Relaxed structures from a DFT study of N on O's site near the interface of SiO2 on the polar faces of GaN

They can include metastable forms and reference structures, such as a clean host or a free molecule. Learned potentials proposed many of the starting structures, and made any amorphous part.

A periodic cell (Ga79H6N76O72Si33, charge +2, net moment 1 μB), relaxed in HSE06:
266
Lattice="11.4786 0 0 -0.4415 11.4701 0 0.483 -0.349 25.1699" pbc="T T T"
N 8.437 7.115 0.44
N 2.305 8.861 0.425
N 4.562 11.098 0.597
N 9.404 4.164 0.719
N 6.26 4.844 0.731
N 3.228 5.743 0.669
N 0.134 6.478 0.692
N 5.413 7.984 0.655
N 7.68 10.297 0.711
N 1.865 0.462 0.818
N 10.28 1.155 0.839
N 1.002 3.457 0.827
N 10.685 9.538 0.769
N 7.188 1.915 0.931
N 4.1 2.707 0.952
Ga 10.256 7.71 1.235
Ga 4.05 9.332 1.243
Ga 1.882 7.07 1.274
Ga 7.215 8.49 1.279
Ga 1.002 10.089 1.306
Ga 6.737 0.093 1.403
Ga 3.675 0.879 1.377
Ga 2.753 3.988 1.421
Ga 11.154 4.744 1.388
Ga 8.02 5.379 1.362
Ga 4.984 6.163 1.388
Ga 9.424 10.85 1.437
Ga 0.531 1.689 1.481
Ga 8.976 2.398 1.46
Ga 5.859 3.15 1.557
N 1.895 7.034 3.232
N 10.238 7.752 3.207
N 7.191 8.509 3.218
N 4.087 9.296 3.202
N 6.743 0.091 3.329
N 3.664 0.871 3.325
N 2.758 3.967 3.343
N 11.143 4.713 3.316
N 8.05 5.466 3.281
N 4.984 6.233 3.297
N 1.006 10.055 3.252
N 0.562 1.66 3.389
N 8.948 2.417 3.384
N 5.855 3.173 3.444
N 9.394 10.821 3.352
Ga 0.114 6.513 3.913
Ga 8.504 7.247 3.942
Ga 5.415 8.031 3.92
Ga 2.334 8.804 3.932
Ga 10.725 9.524 3.929
Ga 1.89 0.36 3.967
Ga 10.278 1.137 4.023
Ga 7.184 1.878 4.02
Ga 4.065 2.664 4.016
Ga 0.994 3.453 3.998
Ga 9.382 4.211 3.989
Ga 6.299 4.972 4.014
Ga 3.204 5.754 3.957
Ga 7.629 10.286 3.966
Ga 4.531 11.061 3.971
N 1.883 0.363 5.903
N 7.166 1.893 5.937
N 4.066 2.675 5.946
N 0.99 3.442 5.914
N 9.366 4.223 5.914
N 6.295 4.983 5.932
N 3.221 5.745 5.885
N 0.119 6.507 5.864
N 8.498 7.258 5.884
N 5.421 8.031 5.873
N 2.342 8.812 5.875
N 10.736 9.538 5.87
N 7.628 10.299 5.903
N 4.537 11.071 5.912
N 10.277 1.137 5.952
Ga 8.933 2.428 6.546
Ga 11.145 4.713 6.539
Ga 1.899 7.023 6.509
Ga 10.263 7.776 6.539
Ga 9.406 10.795 6.549
Ga 6.748 0.106 6.572
Ga 3.639 0.873 6.563
Ga 0.585 1.653 6.571
Ga 5.848 3.193 6.569
Ga 2.74 3.976 6.567
Ga 8.048 5.491 6.602
Ga 4.975 6.255 6.583
Ga 7.181 8.527 6.574
Ga 4.105 9.291 6.574
Ga 1.003 10.062 6.574
N 1.922 7.028 8.425
N 6.758 0.117 8.515
N 3.635 0.881 8.501
N 0.6 1.649 8.513
N 8.915 2.434 8.46
N 5.837 3.208 8.5
N 2.711 3.991 8.494
N 11.136 4.696 8.469
N 8.027 5.491 8.55
N 4.982 6.255 8.531
N 10.257 7.781 8.48
N 7.191 8.537 8.523
N 4.121 9.296 8.535
N 1.007 10.072 8.537
N 9.428 10.788 8.484
Ga 10.262 1.152 9.017
Ga 0.152 6.502 9.003
Ga 7.158 1.928 9.136
Ga 4.043 2.708 9.07
Ga 9.367 4.203 9.134
Ga 2.327 8.779 9.143
Ga 4.539 11.113 9.129
Ga 1.899 0.376 9.233
Ga 0.968 3.439 9.196
Ga 6.258 4.965 9.247
Ga 3.207 5.754 9.183
Ga 8.506 7.266 9.202
Ga 5.455 8.009 9.21
Ga 10.743 9.524 9.214
Ga 7.669 10.321 9.169
N 10.227 1.168 10.885
N 3.982 2.743 10.948
N 0.216 6.507 10.862
N 7.118 1.943 11.074
N 9.349 4.195 11.066
N 3.221 5.751 11.101
N 2.368 8.789 11.085
N 7.737 10.355 11.107
N 4.529 11.136 11.106
N 0.888 3.414 11.206
N 6.213 4.941 11.249
N 8.503 7.259 11.168
N 5.481 8.041 11.216
N 10.787 9.473 11.246
N 1.923 0.392 11.274
Ga 4.123 9.326 11.477
Ga 11.096 4.832 11.607
Ga 6.797 0.147 11.696
Ga 3.74 1.034 11.735
Ga 0.425 1.556 11.711
Ga 8.917 2.402 11.659
Ga 5.713 3.106 11.733
Ga 10.343 7.58 11.674
Ga 9.535 10.896 11.676
Ga 2.708 3.982 11.791
Ga 8.013 5.44 11.777
Ga 1.887 6.987 11.78
Ga 7.267 8.609 11.886
Ga 1.093 10.022 11.926
Ga 4.911 6.256 11.956
O 10.616 6.05 13.048
O 10.972 0.343 13.17
O 4.875 2.073 13.219
H 2.713 3.907 13.32
H 1.662 6.941 13.293
O 6.656 -0.152 13.437
O 8.955 1.996 13.42
O 8.179 5.328 13.567
O 7.411 8.953 13.67
O 1.491 9.786 13.67
O 4.809 6.395 13.774
Si 9.838 0.939 14.244
Si 9.602 5.588 14.248
Si 7.09 10.371 14.392
O 8.52 11.126 14.727
Si 4.957 2.444 14.826
O 6.059 3.652 14.901
O 3.171 8.085 14.904
O 10.143 4.255 14.952
Si 2.399 9.5 14.954
O 3.56 10.642 14.982
Si 3.942 6.681 15.106
O 2.826 5.498 15.283
O 9.634 6.824 15.293
O 3.518 2.936 15.373
O 10.591 1.69 15.459
O 5.43 1.21 15.743
O 0.985 3.512 15.666
O 6.131 10.262 15.707
Si 10.9 3.215 15.923
Si 2.485 4.055 15.92
Si 4.762 11.089 15.973
O 7.383 5.852 16.067
Si 6.779 4.327 16.187
O 1.553 9.56 16.321
O 4.795 6.785 16.525
Si 8.536 6.953 16.457
O 7.906 3.312 16.726
O 8.218 8.533 16.681
O 10.532 9.873 16.904
O 5.631 4.459 17.33
O 10.362 3.368 17.463
O 2.566 4.218 17.505
Si 0.531 9.6 17.536
Si 9.046 9.656 17.512
O 4.286 10.806 17.497
O 8.141 10.983 17.71
Si 5.279 5.958 17.852
O 9.126 6.497 17.897
Si 8.84 3.227 18.049
O 0.582 8.2 18.375
O 0.95 10.803 18.56
O 6.606 6.444 18.709
O 8.598 1.847 18.837
Si 2.75 4.922 18.919
O 4.066 5.871 18.915
Si 4.92 -0.171 19.015
Si 8.041 0.348 18.998
O 9.39 9.213 19.047
O 8.382 4.379 19.111
Si 8.138 5.981 19.07
O 6.453 0.29 19.182
O 4.01 1.148 19.281
O 1.481 5.845 19.32
Si 1.012 7.345 19.676
O 2.939 3.677 19.915
O 4.086 10.053 20.02
Si 1.237 -0.118 20.074
Si 3.13 2.123 20.23
O 1.649 1.436 20.262
O 2.268 8.088 20.387
Si 9.454 10.141 20.371
O 8.197 11.144 20.36
O 8.593 6.618 20.494
O 10.757 11.075 20.542
O 11.22 7.206 20.71
Si 2.93 9.436 20.977
O 1.771 10.551 21.092
Si 9.737 7.427 21.296
O 9.412 8.996 21.509
O 3.947 2.229 21.632
O 5.331 0.056 22.338
O 3.375 9.045 22.541
Si 4.783 1.504 22.757
O 9.611 6.904 22.872
O 4.952 4.571 23.438
O 7.577 8.979 23.432
O 6.005 2.266 23.54
O 11.063 4.68 23.542
O 2.355 5.071 23.501
O 1.198 7.668 23.464
N 6.248 9.01 23.478
O 9.767 2.287 23.592
O 6.986 6.493 23.594
O 1.078 1.173 23.704
O 8.478 4.615 23.727
O 4.304 6.98 23.74
O 9.763 10.655 23.696
Si 2.325 8.742 23.78
Ga 5.525 10.823 23.841
O 7.679 0.033 23.894
O 3.665 1.056 23.914
Ga 0.824 5.945 23.914
Si 8.574 6.313 23.918
O 1.613 10.206 23.859
Ga 10.817 0.878 24.045
Ga 6.521 3.962 24.027
Si 9.909 3.772 24.113
Si 3.782 5.426 24.052
Si 5.787 7.435 24.108
Si 2.284 0.285 24.234
Si 8.288 10.362 24.17
H 11.14 9.281 24.922
H 1.494 3.06 24.977
H 7.643 1.51 25.078
H 4.649 2.346 25.109

A periodic cell (Ga79H6N76O72Si33, charge +1), relaxed in HSE06:
266
Lattice="11.4786 0 0 -0.4415 11.4701 0 0.483 -0.349 25.1699" pbc="T T T"
N 2.298 8.862 0.438
N 8.436 7.123 0.452
N 4.553 11.092 0.583
N 9.4 4.169 0.73
N 6.254 4.851 0.745
N 3.219 5.747 0.69
N 0.126 6.486 0.707
N 5.41 7.98 0.672
N 1.862 0.469 0.827
N 0.998 3.463 0.837
N 10.685 9.546 0.786
N 7.683 10.299 0.77
N 10.276 1.16 0.862
N 7.183 1.919 0.926
N 4.097 2.71 0.963
Ga 10.243 7.719 1.235
Ga 4.066 9.334 1.227
Ga 1.879 7.076 1.277
Ga 7.196 8.498 1.274
Ga 1.002 10.095 1.304
Ga 6.725 0.09 1.366
Ga 3.688 0.868 1.357
Ga 2.753 3.993 1.423
Ga 11.148 4.748 1.389
Ga 8.014 5.389 1.357
Ga 4.986 6.187 1.381
Ga 9.413 10.855 1.448
Ga 0.528 1.694 1.481
Ga 8.964 2.4 1.457
Ga 5.858 3.154 1.548
N 1.889 7.037 3.243
N 10.233 7.757 3.217
N 7.185 8.509 3.234
N 4.083 9.297 3.209
N 6.736 0.097 3.322
N 3.661 0.874 3.324
N 11.139 4.717 3.324
N 8.046 5.47 3.285
N 4.978 6.234 3.305
N 1.004 10.059 3.259
N 0.559 1.665 3.396
N 8.942 2.421 3.389
N 5.852 3.176 3.445
N 2.753 3.969 3.351
N 9.394 10.826 3.371
Ga 0.109 6.518 3.91
Ga 8.497 7.253 3.94
Ga 5.41 8.033 3.915
Ga 2.334 8.809 3.927
Ga 10.722 9.528 3.928
Ga 1.89 0.365 3.958
Ga 10.273 1.142 4.019
Ga 7.177 1.875 4.009
Ga 4.062 2.664 4.005
Ga 0.99 3.457 3.995
Ga 9.375 4.215 3.984
Ga 6.294 4.976 4.005
Ga 3.202 5.757 3.952
Ga 7.619 10.291 3.953
Ga 4.529 11.063 3.957
N 1.88 0.366 5.904
N 7.163 1.896 5.936
N 4.063 2.677 5.945
N 0.987 3.445 5.918
N 9.363 4.227 5.916
N 6.292 4.985 5.933
N 3.217 5.748 5.888
N 0.115 6.51 5.869
N 8.495 7.261 5.89
N 5.417 8.033 5.88
N 2.338 8.815 5.88
N 10.733 9.54 5.876
N 7.623 10.303 5.903
N 4.533 11.073 5.911
N 10.274 1.141 5.956
Ga 8.928 2.431 6.537
Ga 11.141 4.716 6.533
Ga 1.896 7.026 6.503
Ga 10.26 7.778 6.535
Ga 9.401 10.798 6.539
Ga 6.745 0.108 6.562
Ga 3.637 0.875 6.553
Ga 0.582 1.655 6.563
Ga 5.845 3.195 6.558
Ga 2.738 3.978 6.559
Ga 8.044 5.493 6.596
Ga 4.971 6.258 6.576
Ga 7.177 8.531 6.566
Ga 4.102 9.295 6.567
Ga 1 10.066 6.567
N 1.92 7.03 8.425
N 6.756 0.12 8.513
N 3.633 0.883 8.498
N 0.597 1.651 8.512
N 8.913 2.437 8.458
N 5.835 3.211 8.497
N 2.709 3.993 8.493
N 11.133 4.699 8.468
N 8.024 5.494 8.55
N 4.98 6.256 8.531
N 10.254 7.783 8.482
N 7.189 8.54 8.523
N 4.118 9.298 8.536
N 1.005 10.075 8.537
N 9.425 10.791 8.482
Ga 10.259 1.154 9.009
Ga 0.15 6.505 8.997
Ga 7.155 1.931 9.127
Ga 4.041 2.711 9.062
Ga 9.364 4.205 9.127
Ga 2.324 8.781 9.137
Ga 4.537 11.115 9.12
Ga 1.897 0.378 9.223
Ga 0.966 3.442 9.187
Ga 6.256 4.968 9.24
Ga 3.205 5.756 9.177
Ga 8.503 7.269 9.197
Ga 5.453 8.011 9.203
Ga 10.74 9.527 9.206
Ga 7.666 10.324 9.161
N 10.225 1.17 10.88
N 3.981 2.745 10.943
N 0.215 6.509 10.858
N 7.118 1.945 11.07
N 9.348 4.198 11.062
N 3.219 5.753 11.098
N 2.366 8.791 11.082
N 7.736 10.357 11.104
N 4.528 11.138 11.103
N 0.887 3.416 11.202
N 6.212 4.943 11.247
N 8.502 7.261 11.168
N 5.479 8.043 11.215
N 10.787 9.476 11.245
N 1.921 0.394 11.272
Ga 4.12 9.327 11.467
Ga 11.095 4.833 11.599
Ga 6.795 0.15 11.689
Ga 3.738 1.035 11.723
Ga 0.424 1.559 11.701
Ga 8.916 2.404 11.652
Ga 5.713 3.108 11.727
Ga 10.341 7.583 11.665
Ga 9.534 10.899 11.669
Ga 2.706 3.984 11.786
Ga 8.013 5.441 11.771
Ga 1.886 6.989 11.775
Ga 7.265 8.613 11.881
Ga 1.093 10.024 11.924
Ga 4.91 6.258 11.952
O 10.619 6.048 13.045
O 10.972 0.345 13.166
O 4.881 2.078 13.215
H 2.71 3.91 13.315
H 1.662 6.943 13.289
O 6.658 -0.143 13.433
O 8.959 2.005 13.416
O 8.182 5.323 13.562
O 7.407 8.96 13.667
O 1.496 9.788 13.669
O 4.808 6.39 13.773
Si 9.84 0.945 14.239
Si 9.604 5.589 14.244
Si 7.088 10.379 14.389
O 8.519 11.133 14.722
Si 4.962 2.447 14.821
O 6.065 3.654 14.9
O 3.176 8.086 14.9
O 10.147 4.262 14.958
Si 2.401 9.5 14.955
O 3.56 10.644 14.989
Si 3.944 6.681 15.106
O 2.826 5.501 15.289
O 9.633 6.832 15.282
O 3.52 2.939 15.36
O 10.595 1.695 15.453
O 5.431 1.213 15.74
O 0.989 3.516 15.676
O 6.13 10.268 15.704
Si 10.902 3.218 15.926
Si 2.492 4.054 15.925
Si 4.762 11.094 15.98
O 7.388 5.856 16.057
Si 6.786 4.332 16.184
O 1.553 9.549 16.32
O 4.799 6.786 16.523
Si 8.54 6.959 16.451
O 7.913 3.318 16.724
O 8.224 8.539 16.674
O 10.539 9.876 16.903
O 5.639 4.463 17.326
O 10.364 3.365 17.465
O 2.593 4.201 17.508
Si 0.536 9.601 17.542
Si 9.052 9.662 17.513
O 4.289 10.812 17.502
O 8.149 10.991 17.703
Si 5.287 5.961 17.852
O 9.133 6.496 17.885
Si 8.841 3.229 18.053
O 0.579 8.203 18.383
O 0.966 10.812 18.55
O 6.618 6.45 18.697
O 8.596 1.849 18.837
Si 2.762 4.913 18.923
O 4.077 5.866 18.915
Si 4.925 -0.172 19.027
Si 8.048 0.345 19.002
O 9.391 9.216 19.041
O 8.387 4.387 19.107
Si 8.149 5.992 19.07
O 6.462 0.283 19.178
O 4.028 1.157 19.285
O 1.487 5.839 19.293
Si 1.018 7.334 19.678
O 2.947 3.676 19.924
O 4.079 10.051 20.018
Si 1.25 -0.117 20.072
O 1.681 1.429 20.279
Si 3.16 2.123 20.258
O 2.284 8.071 20.373
Si 9.47 10.143 20.371
O 8.208 11.14 20.357
O 8.607 6.635 20.483
O 10.758 11.104 20.508
O 11.232 7.17 20.712
Si 2.934 9.419 20.982
O 1.757 10.52 21.082
Si 9.753 7.423 21.309
O 9.487 9 21.5
O 3.987 2.24 21.642
O 5.311 0.068 22.354
O 3.364 9.027 22.537
Si 4.806 1.515 22.797
O 9.606 6.882 22.868
N 6.211 8.939 23.295
O 4.904 4.539 23.458
O 2.344 5.097 23.519
O 1.179 7.684 23.478
O 7.671 8.87 23.509
O 6.035 2.291 23.552
O 9.762 2.284 23.611
O 11.081 4.662 23.554
O 1.048 1.156 23.719
O 8.489 4.629 23.739
O 6.936 6.42 23.657
Ga 5.571 10.666 23.741
O 4.298 6.987 23.782
Si 2.329 8.739 23.792
O 9.763 10.614 23.758
O 7.686 -0.04 23.926
O 3.643 1.106 23.924
Ga 0.81 5.957 23.927
Si 8.539 6.347 23.925
O 1.643 10.216 23.863
Ga 6.514 4.015 24.025
Ga 10.782 0.848 24.065
Si 9.905 3.776 24.12
Si 3.775 5.447 24.07
Si 5.793 7.514 24.083
Si 2.283 0.3 24.24
Si 8.272 10.251 24.186
H 11.123 9.299 24.94
H 1.487 3.067 24.985
H 7.631 1.511 25.072
H 4.647 2.362 25.12

A periodic cell (Ga79H6N76O72Si33, net moment 1 μB), relaxed in HSE06:
266
Lattice="11.4786 0 0 -0.4415 11.4701 0 0.483 -0.349 25.1699" pbc="T T T"
N 8.461 7.226 0.519
N 2.302 8.86 0.457
N 4.585 11.117 0.592
N 9.385 4.193 0.706
N 3.224 5.744 0.727
N 0.119 6.492 0.725
N 5.414 8.029 0.672
N 6.251 4.894 0.758
N 10.71 9.574 0.839
N 1.887 0.469 0.858
N 10.31 1.192 0.912
N 7.194 1.937 0.904
N 1.009 3.477 0.857
N 7.719 10.359 0.862
N 4.11 2.731 0.974
Ga 4.077 9.361 1.218
Ga 3.721 0.888 1.35
Ga 8.017 5.443 1.27
Ga 1.881 7.072 1.277
Ga 10.257 7.747 1.266
Ga 7.191 8.557 1.337
Ga 1.028 10.101 1.331
Ga 6.742 0.123 1.372
Ga 8.974 2.439 1.439
Ga 2.764 4.003 1.442
Ga 11.124 4.75 1.37
Ga 5 6.219 1.373
Ga 0.561 1.712 1.503
Ga 5.878 3.198 1.531
Ga 9.451 10.896 1.505
N 4.091 9.325 3.222
N 6.747 0.13 3.341
N 3.676 0.899 3.334
N 11.145 4.734 3.325
N 8.059 5.507 3.259
N 4.985 6.268 3.314
N 1.896 7.056 3.256
N 10.25 7.785 3.251
N 7.186 8.544 3.285
N 1.02 10.079 3.289
N 0.58 1.687 3.423
N 8.95 2.447 3.391
N 5.867 3.202 3.443
N 2.765 3.987 3.374
N 9.415 10.854 3.425
Ga 0.118 6.532 3.91
Ga 8.505 7.27 3.941
Ga 5.41 8.059 3.928
Ga 2.349 8.825 3.934
Ga 1.911 0.387 3.967
Ga 10.286 1.179 4.027
Ga 7.188 1.908 4.008
Ga 4.082 2.688 4.003
Ga 0.998 3.483 3.999
Ga 9.373 4.249 3.965
Ga 6.314 5.008 3.98
Ga 3.215 5.78 3.95
Ga 10.74 9.55 3.953
Ga 7.63 10.326 3.971
Ga 4.542 11.088 3.959
N 1.894 0.388 5.921
N 7.173 1.922 5.944
N 0.996 3.469 5.93
N 9.369 4.252 5.915
N 6.304 5.011 5.927
N 3.228 5.77 5.896
N 0.126 6.529 5.881
N 8.504 7.284 5.903
N 5.424 8.057 5.899
N 2.35 8.835 5.895
N 10.746 9.563 5.904
N 7.633 10.329 5.926
N 4.544 11.095 5.924
N 10.285 1.17 5.973
N 4.076 2.7 5.953
Ga 8.937 2.459 6.537
Ga 11.146 4.738 6.531
Ga 1.906 7.044 6.505
Ga 10.269 7.797 6.539
Ga 9.412 10.825 6.545
Ga 6.754 0.135 6.567
Ga 3.651 0.899 6.555
Ga 0.594 1.679 6.566
Ga 5.857 3.223 6.553
Ga 2.75 4.001 6.556
Ga 8.052 5.516 6.592
Ga 4.983 6.278 6.572
Ga 7.187 8.554 6.57
Ga 4.111 9.318 6.574
Ga 1.015 10.087 6.574
N 1.928 7.049 8.433
N 6.764 0.142 8.523
N 3.643 0.905 8.506
N 0.607 1.672 8.522
N 8.921 2.459 8.464
N 5.844 3.233 8.501
N 2.718 4.014 8.496
N 11.14 4.719 8.474
N 4.989 6.276 8.535
N 10.262 7.802 8.493
N 7.197 8.561 8.534
N 4.127 9.319 8.55
N 1.016 10.096 8.55
N 9.434 10.813 8.495
N 8.032 5.514 8.555
Ga 10.268 1.177 9.01
Ga 0.159 6.524 8.999
Ga 7.164 1.953 9.127
Ga 4.05 2.732 9.059
Ga 9.372 4.226 9.127
Ga 2.332 8.8 9.14
Ga 4.547 11.137 9.122
Ga 1.907 0.399 9.224
Ga 0.976 3.464 9.183
Ga 6.264 4.988 9.239
Ga 3.215 5.777 9.176
Ga 8.511 7.288 9.198
Ga 5.462 8.029 9.204
Ga 10.748 9.548 9.206
Ga 7.673 10.345 9.165
N 10.234 1.19 10.886
N 3.988 2.764 10.944
N 0.222 6.527 10.864
N 7.125 1.963 11.075
N 9.355 4.214 11.065
N 3.227 5.772 11.1
N 2.373 8.808 11.088
N 7.742 10.375 11.112
N 4.535 11.156 11.106
N 0.896 3.436 11.205
N 8.508 7.279 11.175
N 5.485 8.058 11.223
N 10.794 9.493 11.249
N 1.93 0.412 11.28
N 6.217 4.962 11.252
Ga 4.128 9.346 11.464
Ga 11.102 4.85 11.6
Ga 6.8 0.167 11.694
Ga 3.747 1.054 11.726
Ga 0.435 1.579 11.694
Ga 8.922 2.422 11.655
Ga 5.72 3.125 11.722
Ga 10.348 7.602 11.664
Ga 9.54 10.915 11.67
Ga 2.715 4.003 11.784
Ga 8.02 5.457 11.769
Ga 1.893 7.007 11.778
Ga 7.27 8.63 11.885
Ga 1.099 10.041 11.924
Ga 4.914 6.275 11.956
O 10.627 6.054 13.052
O 10.965 0.345 13.172
O 4.881 2.076 13.209
H 2.722 3.933 13.314
H 1.673 6.952 13.292
O 6.652 -0.134 13.438
O 8.957 2.01 13.418
O 8.188 5.324 13.56
O 7.398 8.969 13.675
O 1.498 9.79 13.669
O 4.797 6.395 13.781
Si 9.834 0.947 14.241
Si 9.608 5.592 14.244
Si 7.078 10.388 14.396
O 8.507 11.143 14.731
Si 4.959 2.444 14.814
O 6.063 3.649 14.891
O 3.168 8.086 14.921
O 10.147 4.265 14.963
Si 2.394 9.504 14.96
O 3.555 10.646 14.998
Si 3.938 6.681 15.118
O 3.513 2.935 15.342
O 2.82 5.499 15.307
O 9.627 6.834 15.282
O 10.594 1.696 15.453
O 5.424 1.217 15.742
O 0.985 3.516 15.681
O 6.119 10.275 15.711
Si 10.899 3.218 15.93
Si 2.492 4.045 15.929
O 7.383 5.843 16.047
Si 4.751 11.1 15.995
Si 6.785 4.32 16.179
O 1.535 9.564 16.315
O 4.795 6.779 16.533
Si 8.532 6.946 16.452
O 7.91 3.301 16.716
O 8.205 8.522 16.68
O 10.516 9.866 16.889
O 5.636 4.448 17.317
O 10.358 3.356 17.467
O 2.61 4.158 17.512
Si 0.512 9.595 17.534
Si 9.036 9.647 17.515
O 4.269 10.831 17.514
O 8.13 10.973 17.703
Si 5.283 5.942 17.857
O 9.128 6.47 17.877
Si 8.833 3.211 18.052
O 0.559 8.181 18.343
O 0.93 10.802 18.548
O 6.615 6.433 18.692
O 8.592 1.827 18.829
Si 2.758 4.883 18.927
O 4.074 5.835 18.917
Si 8.036 0.326 19.008
O 9.386 9.2 19.037
Si 4.91 -0.174 19.051
O 8.372 4.367 19.099
Si 8.147 5.974 19.07
O 6.451 0.275 19.176
O 1.477 5.816 19.25
O 4.023 1.156 19.329
Si 1.01 7.313 19.638
O 2.925 3.658 19.942
O 4.058 10.037 20.017
Si 1.224 -0.135 20.077
O 1.661 1.408 20.288
Si 3.139 2.109 20.306
O 2.283 8.052 20.306
Si 9.452 10.113 20.38
O 8.19 11.109 20.355
O 8.615 6.622 20.465
O 10.733 11.082 20.512
O 11.237 7.156 20.679
Si 2.908 9.388 20.968
O 1.728 10.485 21.069
Si 9.769 7.379 21.311
O 9.47 8.961 21.498
O 3.936 2.236 21.701
O 5.36 0.105 22.311
O 3.294 8.97 22.508
Si 4.822 1.512 22.823
O 9.651 6.795 22.845
N 5.779 8.909 23.122
O 4.942 4.534 23.497
O 11.059 4.609 23.545
O 1.17 7.636 23.509
O 9.809 2.227 23.625
O 6.017 2.281 23.605
O 8.379 4.398 23.638
O 2.336 5.031 23.579
O 1.115 1.161 23.742
O 6.98 6.498 23.698
Ga 5.596 10.652 23.695
O 7.768 -0.246 23.842
O 4.251 6.94 23.832
O 8.184 8.632 23.844
Si 2.316 8.699 23.807
O 9.887 10.623 23.846
Ga 0.777 5.897 23.936
O 1.649 10.188 23.893
O 3.696 1.028 23.957
Ga 6.612 4.037 23.973
Si 8.513 7.05 23.96
Ga 10.852 0.868 24.109
Si 9.806 3.765 24.051
Si 3.778 5.396 24.102
Si 5.748 7.533 24.063
Si 2.315 0.269 24.269
Si 8.419 10.163 24.268
H 1.503 3.076 25.006
H 11.14 9.349 24.995
H 7.639 1.56 25.05
H 4.688 2.402 25.131
